DFT results

We ran r²SCAN+rVV10 on the (121) surface of Cu2(OH)3Cl (P21/m) (ending in 3 O over H3Cl) and found that its mean of the two principal surface stresses (tension positive) is 0.5 N/m.

When the (10-12) surface of cinnabar (HgS) (P3221) (ending in S over Hg) is calculated with r²SCAN+rVV10, the mean of the two principal surface stresses (tension positive) is 0.1 N/m.

When a cubic BaBi3(100) slab (Pm-3m, cubic) (top layer half a layer of Bi, then BaBi) is calculated with r²SCAN+rVV10, the mean of the two principal surface stresses (tension positive) is -0.1 N/m.

When a monoclinic C4Ti2V3(31-2) slab (C2/m, monoclinic) (top layer C4Ti2V3, then C4Ti2V3) is calculated with r2SCAN, the mean of the two principal surface stresses (tension positive) is 3.6 N/m.

We ran r2SCAN on a cubic Cu6GaO8(100) slab (Fm-3m, cubic) (top layer half a layer of Cu2Ga, then 2 O) and found that its mean of the two principal surface stresses (tension positive) is -0.3 N/m.

We ran r2SCAN on a monoclinic O8TiV3(010) slab (Cm, monoclinic) (top layer O8TiV3, then O8TiV3) and found that its mean of the two principal surface stresses (tension positive) is 1.2 N/m.

We ran r2SCAN on the (20-1) surface of La2Y3Ni2 (C2/m) (ending in La over Y) and found that its mean of the two principal surface stresses (tension positive) is 0.1 N/m.

When a hexagonal lanthanum monoiodide(10-11) slab (P63/mmc, hexagonal) (top layer half a layer of La, then I) is calculated with r²SCAN+rVV10, the mean of the two principal surface stresses (tension positive) is 0.5 N/m.

When the (100) surface of SrOsO3 (Pnma) (ending in 2 O over Sr) is calculated with r2SCAN, the mean of the two principal surface stresses (tension positive) is 2.5 N/m.

We ran r2SCAN on a monoclinic barium iridate(010) slab (C2/m, monoclinic) (top layer half a layer of O, then BaIrO) and found that its mean of the two principal surface stresses (tension positive) is 0.0 N/m.

When the (001) surface of NbPtSi (Pnma) (ending in Nb over Si) is calculated with r2SCAN, the mean of the two principal surface stresses (tension positive) is 3.9 N/m.

When a trirutile nickel antimonate(001) slab (top layer half a layer of NiO2, then SbO2) is calculated with r²SCAN+U, the mean of the two principal surface stresses (tension positive) is -0.6 N/m.

When a tetragonal AlBi2Ti4(101) slab (I4/mcm, tetragonal) (top layer Ti, then Bi) is calculated with r2SCAN, the mean of the two principal surface stresses (tension positive) is 0.4 N/m.

We ran r2SCAN on an orthorhombic CuO2Zr4(100) slab (Cmcm, orthorhombic) (top layer CuO2Zr4, then CuO2Zr4) and found that its mean of the two principal surface stresses (tension positive) is 1.0 N/m.

We ran r2SCAN on the (001) surface of CeIr2Si (I41/amd) (ending in Ir over Ce) and found that its mean of the two principal surface stresses (tension positive) is 1.9 N/m.

When the (10-11) surface of SrNi3Ge2 (P63/mmc) (ending in half a plane of Ni over Ge) is calculated with r2SCAN, the mean of the two principal surface stresses (tension positive) is 1.1 N/m.

We ran r2SCAN on an orthorhombic MgN4Ti3(201) slab (Cmmm, orthorhombic) (top layer MgN4Ti3, then MgN4Ti3) and found that its mean of the two principal surface stresses (tension positive) is 3.6 N/m.

When a monoclinic BaMo2O9Te(001) slab (top layer Ba, then O) is calculated with r2SCAN, the mean of the two principal surface stresses (tension positive) is 0.4 N/m.

When the (001) surface of K3Ho(PO4)2 (P21/m) (ending in O over K) is calculated with r2SCAN, the mean of the two principal surface stresses (tension positive) is 1.5 N/m.

When the (100) surface of ScMn2BC (Cmcm) (ending in ScMn2BC over ScMn2BC) is calculated with r2SCAN, the mean of the two principal surface stresses (tension positive) is 0.2 N/m.

When a tetragonal PZT 25/75(100) slab (I4mm, tetragonal) (top layer half a layer of Pb4O4, then ZrTi3O8) is calculated with r2SCAN, the mean of the two principal surface stresses (tension positive) is 1.4 N/m.

When an orthorhombic CuF5PdRb(011) slab (Imma, orthorhombic) (top layer half a layer of Cu, then RbF2) is calculated with r2SCAN, the mean of the two principal surface stresses (tension positive) is 0.2 N/m.

When a monoclinic Cr2S4Ti(100) slab (C2/m, monoclinic) (top layer Cr, then 2 S) is calculated with r2SCAN, the mean of the two principal surface stresses (tension positive) is -0.2 N/m.

When a monoclinic Ba5I3P5(001) slab (C2/m, monoclinic) (top layer I, then Ba, P and P) is calculated with r²SCAN+rVV10, the mean of the two principal surface stresses (tension positive) is 0.0 N/m.